According to r2SCAN+SOC, neutral vanadium on the zinc site in VPd9Zn2 (P4/mmm) (supercell size: 48 atoms, reference: pure elements) (remark: doubtful: it includes the strain energy of another functional's geometry) has a formation energy of -0.04 eV.
At the optB88-vdW level, a neutral Ca interstitial in Ca2AgGa3Al4 (P-4m2) (30-atom cell, from the pure elements) (remark: doubtful: it includes the strain energy of another functional's geometry) shows a formation energy of 2.71 eV.
At the MACE-MPA-0 (machine-learned potential) level, neutral interstitial calcium (Ca(i)) in CaRuO4 (I41) (supercell size: 24 atoms, reference: pure elements) shows a formation energy of -3.43 eV.
According to SevenNet-l3i5+D3(BJ) (machine-learned potential), a neutral nitrogen vacancy (V(N)) (next to 2 Al and 2 Ga) in Ga4Al2N3P3 (P2) (supercell size: 24 atoms, reference: pure elements) has a formation energy of 2.52 eV.